Computed values

Within HSE06-D3(BJ)//r2SCAN+rVV10, the reaction O-Zr(NMe2)3* + NH3 → O-Zr(NH2)(NMe2)2* + HNMe2 (co-reactant's ligand exchange; following O-H* + Zr(NMe2)4 → O-Zr(NMe2)3* + HNMe2; the grafted Zr is bonded to one O and one OH of the surface) on α-cristobalite SiO2(101) with 4.9 Q3 silanols (single Si-OH) per nm² (1.63 nm² simulation cell) (remark: r2SCAN+rVV10 missed its lab check on barriers; a barrierless path may exist; a lower path may exist) is found to have an energy barrier measured from the adsorbed state of 1.15 eV and a transition-state energy relative to the separated reactants of 0.51 eV.